DFT results

Formula, System, Functional, Remark, out-of-plane IR intensity per cell [km/mol]
OH-terminated α-cristobalite SiO2(101) with 4.9 single Si-OH groups per nm², "band of the O-H stretch of OH bonded to Hf (the 2nd highest in wavenumber of 3 such; one mode per cell) at the reacting site before the step Hf-O-H* + Zr(NMe2)4 → Hf-O-Zr(NMe2)3* + HNMe2 (earlier: HfCl4 binds at O-H and loses Cl as HCl, then H2O replaces the grafted group's Cl with OH, releasing HCl (three times)), 1.6 nm² cell", r2SCAN+rVV10, not checked against measurements, 0.5